First-principles data

1. tetragonal rutile SnO2, Ti replacing Sn, charge +1, spin 1/2, about C2v symmetry, nucleus: Sn with 6 O at 2.06 to 2.09 Å, 4.2 Å from the atom with the most spin, mean of 4 alike: HSE06 (remark: the isotropic part lacks core polarization) A(¹¹⁹Sn) principal value (smallest in magnitude) 7.19 MHz, principal ¹¹⁹Sn hyperfine coupling constant of intermediate magnitude 8.14 MHz, largest-magnitude ¹¹⁹Sn A-tensor principal component 8.42 MHz